Simulation summary

* tetragonal Ba2TbNbO6 (I4/m): r2SCAN formation energy from the elements -3.40 eV atom⁻¹
* cubic Zr3AlO (Pm-3m): r2SCAN formation energy from the elements -1.26 eV atom⁻¹
* monoclinic Na4BiAlO6 (C2): r2SCAN formation energy from the elements -1.92 eV atom⁻¹
* hexagonal ScV6Ge4As2 (P6/mmm): r2SCAN formation energy from the elements -0.55 eV atom⁻¹
* tetragonal Na2TiN2 (I-42d): HSE06 formation energy from the elements -0.78 eV atom⁻¹
* tetragonal CeB3 (P4/mbm): PBE formation energy from the elements -0.39 eV atom⁻¹
* tetragonal MgOsSn4 (I4/mcm): r2SCAN formation energy from the elements -0.07 eV atom⁻¹
* trigonal ZnBe4S5 (P3m1): HSE06 formation energy from the elements -1.11 eV atom⁻¹
* monoclinic La4O4SeS (P2/c): PBE formation energy from the elements -3.12 eV atom⁻¹
* orthorhombic TaRhB (Pnma): r2SCAN formation energy from the elements -0.62 eV atom⁻¹
* monoclinic niobium dioxide (P21/c): r2SCAN formation energy from the elements -2.79 eV atom⁻¹; vs measured: NbO2 (I41/a): formation enthalpy = -796.2 kJ/mol (298 K)
* rhombohedral Li2Y2HgTeSe4 (R3m): r2SCAN+D4 formation energy from the elements -1.52 eV atom⁻¹